Computed values

At the BEEF-vdW on rev-vdW-DF2 geometries level, an ordered monolayer of the carboxylic acid C3H6O2 (R-COOH → RCOO* + ½ H2, R = ethyl) on bare Al(111) (4.15 molecules per nm², 2 per cell) (remark: this kind of calculation missed its lab check; such changes were mostly too negative; a thicker slab binds a little more weakly) shows a change in work function after coating (Δφ) of -1.54 eV. According to BEEF-vdW on rev-vdW-DF2 geometries, an ordered monolayer of the carboxylic acid C13H26O2 (R-COOH → RCOO* + ½ H2, R = dodecyl) on (110) face of bare tungsten (areal density 4.72 nm⁻², 1-molecule supercell) (remark: this kind of calculation missed its lab check; such changes were mostly too negative; a carboxylate has bent over, and binds through its carbon too) has a change in work function after coating (Δφ) of -1.06 eV. At the BEEF-vdW on rev-vdW-DF2 geometries level, an ordered monolayer of the carboxylic acid C13H10O2 (R-COOH → RCOO* + H*, R = biphenyl-4-yl, H* on a surface anion) on adsorbate-free rutile-type TiO$_{2}$(110) (areal density 3.49 nm⁻², 2-molecule supercell) (remark: this kind of calculation missed its lab check; sensitive to the slab's thickness; such changes were mostly too negative) shows a vacuum level shift ΔE$_{vac}$ on coating, excluding band bending of -1.63 eV. According to BEEF-vdW on rev-vdW-DF2 geometries, an ordered monolayer of the phosphonic acid C11H26NO3P (R-PO(OH)2 → RPO3H* + ½ H2, R = 11-aminoundecyl) on (110) face of bare molybdenum (areal density 4.77 nm⁻², 1-molecule supercell) (remark: this kind of calculation missed its lab check; such changes were mostly too negative; its size may be too small, as electrons can leak through the layer) has a change in work function after coating (Δφ) of -2.90 eV. According to rev-vdW-DF2, an ordered monolayer of the phosphonic acid C7H9O3P (R-PO(OH)2 → RPO3H* + H*, R = benzyl, H* on a surface anion) on clean (10$\bar{1}$0) facet of GaN (areal density 3.04 nm⁻², 1-molecule supercell) (remark: this kind of calculation missed its lab check; such changes were mostly too negative; protons moved, so the layer isn't quite the equation's product) has a vacuum level shift ΔE$_{vac}$ on coating, excluding band bending of 0.66 eV. According to BEEF-vdW on rev-vdW-DF2 geometries, an ordered monolayer of the phosphonic acid C10H6F17O3P (R-PO(OH)2 → RPO3H* + ½ H2, R = 1H,1H,2H,2H-perfluorodecyl) on (111) face of bare nickel (areal density 2.4 nm⁻², 1-molecule supercell) (remark: this kind of calculation missed its lab check; such changes were mostly too negative) has a change in work function after coating (Δφ) of 0.32 eV. According to rev-vdW-DF2, an ordered monolayer of the phosphonic acid C7H9O3P (R-PO(OH)2 → RPO3H* + H*, R = benzyl, H* on a surface anion) on bare α-Al2O3(0001) (3.41 molecules per nm², 2 per cell) (remark: this kind of calculation missed its lab check; such changes were mostly too negative; protons moved, so the layer isn't quite the equation's product; includes a rearrangement of the surface) has a vacuum level shift ΔE$_{vac}$ on coating, excluding band bending of -0.26 eV. According to rev-vdW-DF2, an ordered monolayer of the alcohol C18H38O (R-OH → RO* + ½ H2, R = octadecyl) on (110) face of bare tantalum (areal density 5.21 nm⁻², 2-molecule supercell) (remark: this kind of calculation missed its lab check; such changes were mostly too negative) has a change in work function after coating (Δφ) of -2.53 eV. According to rev-vdW-DF2, an ordered monolayer of the phosphonic acid C12H24F3O3P (R-PO(OH)2 → RPO3H* + ½ H2, R = 12,12,12-trifluorododecyl) on (111) face of bare silver (areal density 3.97 nm⁻², 2-molecule supercell) (remark: this kind of calculation missed its lab check; such changes were mostly too negative) has a change in work function after coating (Δφ) of 0.63 eV. According to r2SCAN+rVV10 on rev-vdW-DF2 geometries, an ordered monolayer of the sulfonic acid C10H5F17O3S (R-SO3H → RSO3* + ½ H2, R = 1H,1H,2H,2H-perfluorodecyl) on (100) face of bare copper (areal density 3.16 nm⁻², 1-molecule supercell) (remark: this kind of calculation missed its lab check; such changes were mostly too negative) has a change in work function after coating (Δφ) of -0.10 eV. According to optB88-vdW on rev-vdW-DF2 geometries, an ordered monolayer of the amine C18H39N (R-NH2 → RNH2*, R = octadecyl) on bare RuO2(110) (2.55 molecules per nm², 1 per cell) (remark: this kind of calculation missed its lab check; r2SCAN+rVV10's magnetism here may be an artefact; such changes were mostly too negative; noisy by about 0.05 eV; without spin, though the layer may be magnetic) has a change in work function after coating (Δφ) of -1.79 eV. At the r2SCAN+rVV10 on rev-vdW-DF2 geometries level, an ordered monolayer of the amine C4H11N (R-NH2 → RNH2*, R = butyl) on bare monoclinic ZrO2(001) (3.73 molecules per nm², 1 per cell) (remark: this kind of calculation missed its lab check; such changes were mostly too negative; the surface may rebuild to a lower form) shows a vacuum level shift ΔE$_{vac}$ on coating, excluding band bending of -2.37 eV. At the BEEF-vdW on rev-vdW-DF2 geometries level, an ordered monolayer of the carboxylic acid C13H26O2 (R-COOH → RCOO* + H*, R = dodecyl, H* on a surface anion) on clean (10$\bar{1}$0) facet of AlN (areal density 2.59 nm⁻², 2-molecule supercell) (remark: this kind of calculation missed its lab check; such changes were mostly too negative) shows a vacuum level shift ΔE$_{vac}$ on coating, excluding band bending of -1.41 eV. At the BEEF-vdW on rev-vdW-DF2 geometries level, an ordered monolayer of the thiol C4H10S (R-SH → RS* + ½ H2, R = butyl) on (0001) face of bare rhenium (areal density 5.08 nm⁻², 1-molecule supercell) (remark: this kind of calculation missed its lab check; such changes were mostly too negative) shows a change in work function after coating (Δφ) of -1.44 eV. At the r2SCAN+rVV10 on rev-vdW-DF2 geometries level, an ordered monolayer of the carboxylic acid C13H26O2 (R-COOH → RCOO* + H*, R = dodecyl, H* on a surface anion) on clean h-La$_{2}$O$_{3}$(0001) surface (areal density 2.99 nm⁻², 2-molecule supercell) (remark: this kind of calculation missed its lab check; such changes were mostly too negative; includes a rearrangement of the surface) shows a vacuum level shift ΔE$_{vac}$ on coating, excluding band bending of -0.89 eV. According to r2SCAN+rVV10 on rev-vdW-DF2 geometries, an ordered monolayer of the sulfonic acid C6H6O3S (R-SO3H → RSO3* + H*, R = phenyl, H* on a surface anion) on bare tetragonal SrTiO3(001), TiO2-ended (areal density 3.3 nm⁻², 1-molecule supercell) (remark: this kind of calculation missed its lab check; such changes were mostly too negative) has a vacuum level shift ΔE$_{vac}$ on coating, excluding band bending of -1.00 eV.